| formula | space group | system | method | remark | result |
|---|---|---|---|---|---|
| diamond cubic elemental silicon | Fd-3m, cubic | substitutional scandium dopant, q = +1 | r²SCAN | such values missed their lab check; one k-point can split like atoms by about 0.3 eV; the frozen core may make Si's shifts 10 to 20% too large | Si 2p binding energy shift from the defect-free crystal in the initial-state approximation, for one atom 2.4 Å from the defect centre (lower value of 2 site types at this distance) -0.23 eV; initial-state Si 2p core-level binding energy shift relative to the pristine crystal, averaged over 2 atoms at 2.4 Å from the defect center (higher value of 2 inequivalent site types at that distance) -0.17 eV; defect-induced change in the 2p binding energy of one silicon atom 2.9 Å from the center of the defect (initial-state model, relative to the perfect crystal) 0.83 eV; average change in silicon 2p binding energy from its perfect-crystal value for 3 atoms 3.3 Å from the defect center (initial-state approximation) 0.59 eV; average change in silicon 2p binding energy from its perfect-crystal value for 3 atoms 3.8 Å from the defect center (initial-state approximation) 0.54 eV; average change in silicon 2p binding energy from its perfect-crystal value for 2 atoms 4.0 Å from the defect center (initial-state approximation) 0.13 eV |
| alpha-quartz SiO2 | P3221 | F on O's site next to F on O's site, charge 0 | r²SCAN | such values missed their lab check; the frozen core may make Si's shifts 10 to 20% too large | defect-induced change in the 2p binding energy of one silicon atom 1.2 Å from the center of the defect (initial-state model, relative to the perfect crystal) -0.20 eV; Si 2p binding energy shift from the defect-free crystal in the initial-state approximation, for one atom 3.1 Å from the defect centre (lower value of 2 site types at this distance) -0.43 eV; Si 2p BE(defective) − BE(pristine), initial state only, single atom, higher-valued of 2 kinds of site at 3.1 Å from the defect centre 0.19 eV; defect-induced change in the 2p binding energy of one silicon atom 4.4 Å from the center of the defect (initial-state model, relative to the perfect crystal) 0.15 eV |
| 4H-carborundum | - | oxygen in an interstitial position complexed with hydrogen in an interstitial position, 4H, q = -1 | r²SCAN | such values missed their lab check; the frozen core may make Si's shifts 10 to 20% too large | defect-induced change in the 2p binding energy of one silicon atom 0.2 Å from the center of the defect (initial-state model, relative to the perfect crystal) -0.92 eV; average change in silicon 2p binding energy from its perfect-crystal value for 2 atoms 2.7 Å from the defect center (initial-state approximation) -0.56 eV; average change in silicon 2p binding energy from its perfect-crystal value for 2 atoms 2.8 Å from the defect center (initial-state approximation) -0.44 eV; defect-induced change in the 2p binding energy of one silicon atom 2.9 Å from the center of the defect (initial-state model, relative to the perfect crystal) -0.25 eV; average change in silicon 2p binding energy from its perfect-crystal value for 2 atoms 3.6 Å from the defect center (initial-state approximation) -0.46 eV; defect-induced change in the 2p binding energy of one silicon atom 3.8 Å from the center of the defect (initial-state model, relative to the perfect crystal) -0.30 eV |